Hf3TiRh2 [P4mm, #99] | LDA | average DOS within approximately ±0.2 eV of the Fermi level 0.676 states/eV per atom
Pt2Zn2Ga [P-3m1, #164] | r²SCAN | average DOS within approximately ±0.2 eV of the Fermi level 0.386 states/eV per atom | directionally averaged bare plasma frequency 6.870 eV | basal-plane Drude plasma energy ħω_p 7.288 eV | ħω_p,c 5.944 eV | mean ρ0 × λ over crystal directions 9.398 10⁻¹⁶ Ω m² | resistivity–mean free path product in the basal plane 8.510 10⁻¹⁶ Ω m²